DFT results

## antiperovskite Ca3PbO
r2SCAN+rVV10 results
volumetric mass density: 5.10 g cm⁻³
energy above the lowest-energy combination of other phases: -56 meV per atom
cohesive energy per atom: 4.32 eV/atom

## BaPb2O3 [R-3m]
DFT-r2SCAN results
volumetric mass density: 6.94 g cm⁻³
energy above the lowest-energy combination of other phases: 181 meV per atom
cohesive energy per atom: 4.33 eV/atom

## Cs2RbTlF6 [Fm-3m]
DFT-r2SCAN results
volumetric mass density: 5.02 g cm⁻³
energy above the lowest-energy combination of other phases: 7 meV per atom
cohesive energy per atom: 3.60 eV/atom

## Ti3Ni16Ru4P6 [R3m]
DFT-r2SCAN results
volumetric mass density: 8.10 g cm⁻³
energy above the lowest-energy combination of other phases: -3 meV per atom
cohesive energy per atom: 5.18 eV/atom
density of states at the Fermi energy: 0.40 per eV per atom

## MgPd2Sn [I4/mmm]
DFT-r2SCAN results
volumetric mass density: 8.83 g cm⁻³
energy above the lowest-energy combination of other phases: 11 meV per atom
cohesive energy per atom: 3.95 eV/atom
density of states at the Fermi energy: 0.29 per eV per atom

## SrIn2 [P63/mmc]
DFT-r2SCAN results
volumetric mass density: 5.90 g cm⁻³
energy above the lowest-energy combination of other phases: -64 meV per atom
cohesive energy per atom: 2.82 eV/atom
density of states at the Fermi energy: 0.11 per eV per atom

## BaSr2 [Cmcm]
DFT-r2SCAN results
volumetric mass density: 2.88 g cm⁻³

## ordered LiCd0.5Zn0.5P [P-4m2]
DFT-r2SCAN results
volumetric mass density: 4.10 g cm⁻³
energy above the lowest-energy combination of other phases: 12 meV per atom
cohesive energy per atom: 2.68 eV/atom